W on Hf's site next to Y on Hf's site in HfZrO4 (Pc) (polar orthorhombic phase, Hf and Zr in alternate (001) planes, charge 0, spin 1/2, about C1 symmetry, nucleus: Hf with 7 O at 2.08 to 2.22 Å, 3.75 Å from the atom with the most spin) was studied in PBEsol on HSE06 geometries (remark: hardly checked against measurements for such a metal; the isotropic part lacks core polarization), where its ¹⁷⁷Hf Fermi contact hyperfine interaction equals 1.31 MHz and its dipolar ¹⁷⁷Hf hyperfine coupling constant T (A∥ = a_iso + 2T) equals 0.29 MHz.